Simulation summary

crystal & case & theory & remark & result \\
\hline
a-SiOCN containing 11 at.% H (Si40O40N18C10H14 cell) & reaction Si-O + H2 → Si-H + H-O of one molecule with one Si-O bond, local environment of one typical 1.63 Å bond: 2 O, 1 N and 1 C around the attacked Si, 2 Si around the departing O, with a 126° bond angle at the latter & r²SCAN+rVV10 & the glass is a bond-switching model & zero-point contribution to the precursor-state energy (referenced to the gas-phase molecule and pristine glass) 0.08 eV \\
amorphous SiC:H with a hydrogen content of 42 at.% (simulation cell Si40C44H60) & reaction Si-H + HF → Si-F + H2 of one molecule with one Si-H bond, one representative bond, length 1.51 Å, reacting Si center with 1 H and 3 C neighbors, departing H with 1 Si & r²SCAN+rVV10 & the glass is a bond-switching model & zero-point contribution to the precursor-state energy (referenced to the gas-phase molecule and pristine glass) 0.04 eV; ZPE correction to the TS energy (relative to the gas-phase molecule and the empty glass) -0.03 eV; reaction zero-point correction ΔZPE (vs. free gas and empty glass, by-product outgassed) -0.14 eV \\
BPSG with an atomic ratio B:P:Si = 3:2:14 (modeled as Si28B6P4O75) & reaction P-O + HF → P-F + H-O of one molecule with one P-O bond, at one 1.57 Å bond picked for a low transition state and for a low product, with the attacked P bonded to 4 O, and the leaving O to 1 P and 1 Si at an angle of 151° to the bond & r²SCAN+rVV10 & the glass is a bond-switching model & zero-point contribution to the precursor-state energy (referenced to the gas-phase molecule and pristine glass) 0.08 eV; ZPE-corrected minus uncorrected reaction energy (both measured from the free gas and the empty glass) 0.10 eV \\
amorphous organosilica (SiCOH) with a quarter of its siloxane linkages replaced by Si-CH2-Si (represented by Si32C16O48H32) & reaction Si-C + H2 → Si-H + H-C of one molecule with one Si-C bond, one bond selected for low E_TS, r = 1.88 Å, θ(Si–C–X) = 107°/108°/117°, nearest neighbors of attacked Si: 1 O and 3 C, of leaving C: 2 H and 2 Si & r²SCAN+rVV10 & the glass is a bond-switching model & zero-point contribution to the precursor-state energy (referenced to the gas-phase molecule and pristine glass) 0.10 eV; ZPE-corrected minus uncorrected reaction energy (both measured from the free gas and the empty glass) 0.29 eV \\